Simulation summary

Calculations on Rb2Zn2ThSeS4 (C2/m, monoclinic) with hybrid DFT (HSE06) yield a calculated E_g of 2.0 eV.

With HSE06 with spin-orbit coupling, we obtain for Pb3Se2S (Pmmn, orthorhombic) a calculated E_g of 0.2 eV.

With DD-r²SCANH with spin-orbit coupling, we obtain for In3AsSe6 (P-1) a calculated E_g of 1.6 eV.

Calculations on Zr6Mo12O47Se (Cm, monoclinic) with hybrid DFT (HSE06) yield a calculated E_g of 2.9 eV.

Calculations on potassium silver vanadium oxide (KAg2VO4) (C2/c, monoclinic) with r²SCAN+rVV10 yield a calculated E_g of 2.0 eV.

Calculations on Ac2O2S (P-3m1, trigonal) with GW (G₀W₀@r²SCAN) yield a calculated E_g of 4.6 eV.

With DFT (r2SCAN), we obtain for Co2Ni2Pt intermetallic (I4/mmm, tetragonal) a calculated E_g of 0.0 eV.

With DFT (r2SCAN), we obtain for NaLa12Sn2VO24 (R-3, rhombohedral) a calculated E_g of 1.1 eV.